HSE06 predicts that Y2ZnIn in Fm-3m (remark: doubtful: it includes the strain energy of another functional's geometry) has a formation energy of -0.5 eV/atom.
MACE-MPA-0 (machine-learned potential) predicts that Ti5MoCu4 in P4/mmm has a formation energy of -0.1 eV/atom.
PBEsol predicts that orthorhombic LaGaSbBi in C222$_1$ has a formation energy of -0.7 eV/atom.
PBEsol gives rhombohedral Ru$_2$Co$_3$Si$_{10}$ in R$\bar{3}$m a formation energy of -0.5 eV/atom.
r2SCAN predicts that orthorhombic Cu$_8$GaGe$_2$ in Immm has a formation energy of 0.0 eV/atom.
r2SCAN predicts that hexagonal Hf$_6$AlGaP in P$\bar{6}$ has a formation energy of -0.7 eV/atom.
OFR2 gives Zr3VGa2C2 in P-3m1 (remark: doubtful: it includes the strain energy of another functional's geometry) a formation energy of -0.7 eV/atom.
MACE-MPA-0 (machine-learned potential) predicts that cubic Hf$_4$NiPd$_7$Sn$_4$ in P$\bar{4}$3m has a formation energy of -0.7 eV/atom.
PET-OMAD-S (machine-learned potential) predicts that monoclinic SrLaAgSe$_3$ in C2/m has a formation energy of -1.5 eV/atom.
r2SCAN+D3(BJ) gives orthorhombic IrNO$_2$F$_6$ in Cmmm a formation energy of -1.2 eV/atom.
BEEF-vdW predicts that trigonal TiSn$_2$NbS$_8$ in P3m1 has a formation energy of -0.8 eV/atom.
vdW-DF2 predicts that orthorhombic CdSr$_2$MoO$_5$ in Immm has a formation energy of -2.5 eV/atom.
PBEsol gives orthorhombic LaRu$_2$Ge in Cmcm a formation energy of -0.4 eV/atom.
PBEsol gives tetragonal MgRuO$_4$ in I4$_1$/a (remark: doubtful) a formation energy of -1.4 eV/atom.
SevenNet-l3i5+D3(BJ) (machine-learned potential) gives rhombohedral PbAl$_2$ZrO$_6$ in R32 a formation energy of -2.6 eV/atom.
r2SCAN predicts that rhombohedral Pb$_4$SSe$_2$Te in R3m (ordering with R3m symmetry, 10% of pairs unlike) has a formation energy of -0.6 eV/atom.
PBEsol gives tetragonal K$_2$CdSiTe$_4$ in I$\bar{4}$2m (ordering with I$\bar{4}$2m symmetry, 33% of pairs unlike) a formation energy of -0.5 eV/atom.
TM gives TaCo2Al5 in I4/mmm a formation energy of -0.4 eV/atom.
LDA gives monoclinic LiBiO$_2$ in P2$_1$/m a formation energy of -1.7 eV/atom.
rVV10 predicts that trigonal WMo$_2$TiSe$_8$ in P3m1 has a formation energy of -0.6 eV/atom.
r2SCAN+rVV10 predicts that trigonal Ni$_3$CuAl$_2$ in P3m1 (remark: doubtful: it includes the strain energy of another functional's geometry) has a formation energy of -0.2 eV/atom.
r2SCAN gives orthorhombic Ba$_3$ScAlO$_6$ in Cmcm a formation energy of -3.2 eV/atom.
PBEsol predicts that monoclinic Au$_2$B$_2$S$_2$TeSe in C2 has a formation energy of 0.0 eV/atom.
MACE-MPA-0 (machine-learned potential) predicts that orthorhombic Fe$_5$Hg in Cmmm has a formation energy of 0.3 eV/atom.